Calculated properties

We ran r2SCAN and r2SCAN+rVV10 on Ag3InAl2Se6 [I-4] and found that its ion-clamped dielectric constant is 6.67, its ionic dielectric constant is 2.50, its refraction index is 2.58, its optical anisotropy Δn is 0.039, its reflectance in the transparent region below the gap is 0.195 and its electronic part of the polarisability (α_el) is 47.5 Å³ per formula unit. We ran r2SCAN on MgP [P42/mnm] and found that its ion-clamped dielectric constant is 6.64, its ionic dielectric constant is 2.83, its refraction index is 2.58, its optical anisotropy Δn is 0.065, its reflectance in the transparent region below the gap is 0.194 and its electronic part of the polarisability (α_el) is 7.03 Å³ per formula unit.